According to PBEsol ΔSCF on r2SCAN+rVV10 geometries, a C atom (bonded to H, 2 C and Sc; C-C 1.42 to 1.43 Å, C-Sc 2.44 Å) of intact adsorbed Sc(MeCp)3 on α-cristobalite SiO2(101) with 4.9 single silanols per nm² (coverage 0.61 per nm²) (remark: not checked against measurements; partly dissociated, with a bond stretched by over 18%) has a core-level C 1s binding-energy shift (relative to C bonded to H, 2 C and Sc in gaseous Sc(MeCp)3, 1.41, 1.41 and 2.50 Å from its heavy neighbours) of -1.03 eV.
At the PBEsol ΔSCF on r2SCAN+rVV10 geometries level, a C atom (bonded to 3 H and S) of intact adsorbed MeSO3H on hydroxylated monoclinic ZrO2(-111), with 4.5 bridging OH per nm² (coverage 0.75 per nm²) (remark: not checked against measurements; at best metastable, as a reacted form is lower; a bond of the surface opens) shows a core-level C 1s binding-energy shift (relative to C bonded to 3 H and S in gaseous MeSO3H) of -1.68 eV.